Computed values

We ran HSE06 hybrid DFT on a Si substitutional on N in wurtzite AlN (space group P6_3mc, #186) (charge 0, spin 1/2, about C1 symmetry, nucleus: Al with 3 N at 1.85 to 1.89 Å and 1 Si at 2.26 Å, 2.26 Å from the atom with the most spin) (remark: the isotropic part lacks core polarization) and found that its ²⁷Al principal hyperfine constant A_ii (smallest in magnitude) is 74.9 MHz, its principal ²⁷Al hyperfine coupling of second-largest magnitude is 76.2 MHz and its ²⁷Al principal hyperfine constant A_ii (largest in magnitude) is 125 MHz. We ran HSE06 hybrid DFT on a defect pair of a N substitutional on O and an O monovacancy in alpha-Al2O3 (charge 0, spin 1/2, about C1 symmetry, nucleus: Al with 5 O at 1.84 to 1.94 Å, 3.39 Å from the atom with the most spin) (remark: the isotropic part lacks core polarization) and found that its ²⁷Al principal hyperfine constant A_ii (smallest in magnitude) is 167 MHz, its principal ²⁷Al hyperfine coupling of second-largest magnitude is 167 MHz and its ²⁷Al principal hyperfine constant A_ii (largest in magnitude) is 209 MHz.